Mo8AlCdGe2C4 [Imm2] by HSE06 (remark: doubtful: it includes the strain energy of another functional's geometry) => formation energy -0.07 eV per atom
Hg3SSe2 [Cc] by r²SCAN => formation energy -0.24 eV per atom
VFePtPd [I-4m2] by r²SCAN (remark: doubtful) => formation energy -0.35 eV per atom
Zn2SnSe2S2 [P2] by PBEsol+D3 (remark: doubtful: it includes the strain energy of another functional's geometry) => formation energy -0.57 eV per atom
Y4Al2O [I4/mmm] by r²SCAN => formation energy -1.15 eV per atom
FrRb2TaTe4 [I-42m] by HSE06 => formation energy -0.89 eV per atom
HfTi2Ru6Fe3C3 [C2/m] by vdW-DF2 (remark: doubtful: it includes the strain energy of another functional's geometry) => formation energy -0.17 eV per atom
Sc4GaAlN2 [P-6m2] by r²SCAN => formation energy -1.31 eV per atom
SrLa2SnO6 [P21/c] by N12 (remark: doubtful: it includes the strain energy of another functional's geometry) => formation energy -2.70 eV per atom
WMo2S4Te2 [Cm], two-dimensional structure, number of layers: 1 by rVV10 => formation energy -0.57 eV per atom
TaSe2H [R3m], two-dimensional structure, number of layers: 1 by LAK (remark: doubtful: it includes the strain energy of another functional's geometry) => formation energy -0.73 eV per atom
Ag2In2Te3S [C2] by r²SCAN => formation energy -0.41 eV per atom
Ti2HfCN2 [P-3m1] by r2SCAN+SOC => formation energy -1.64 eV per atom
LiSeAsS [Cm] by r²SCAN => formation energy -0.69 eV per atom
Sc6HfTi3N8 [Cm] by GAM (remark: doubtful: it includes the strain energy of another functional's geometry) => formation energy -1.03 eV per atom
SnZnS2 [P63mc] by r2SCAN+rVV10 => formation energy -0.67 eV per atom
PtNiCu3 [Imm2] by AM05 (remark: doubtful: it includes the strain energy of another functional's geometry) => formation energy -0.01 eV per atom
In5P2Sb3 [Imm2] by GGA-PBEsol => formation energy -0.10 eV per atom
Mn3Co2IrSi6 [C2/m] by HSE06 => formation energy -0.02 eV per atom
MgGaAlO4 [Imma] by vdW-DF-cx => formation energy -2.70 eV per atom
BiTe2 [C2/m], two-dimensional structure, number of layers: 1 by rVV10 => formation energy 0.06 eV per atom
KPdH [Cmcm] by vdW-DF2 (remark: doubtful: it includes the strain energy of another functional's geometry) => formation energy -0.37 eV per atom
Ba2GaAsP [Pmmn] by r²SCAN => formation energy -1.05 eV per atom
KV2Cl6 [P-31m] by r²SCAN => formation energy -1.81 eV per atom
Y2ScIrGa3SnGe [Pm] by N12 => formation energy -0.83 eV per atom
CoSn4 [Ccce] by N12 => formation energy -0.23 eV per atom
Ca2La2Ir8As5P3 [Imm2] by r²SCAN => formation energy -0.82 eV per atom
Rh2Pt3 [I4/mmm] by PET-OMat-S (machine-learned potential) => formation energy -0.02 eV per atom
SrY4Rh5 [P4/mmm] by HSE06 (remark: doubtful: it includes the strain energy of another functional's geometry) => formation energy -0.88 eV per atom
Ra2SrPo3 [P-3m1] by HSE06 (remark: doubtful: it includes the strain energy of another functional's geometry) => formation energy -1.69 eV per atom
MgZnSe2 [I-42d] by HSE06 => formation energy -1.13 eV per atom
PbSnS2 [Pmmn] by PET-OMAD-S (machine-learned potential) => formation energy -0.51 eV per atom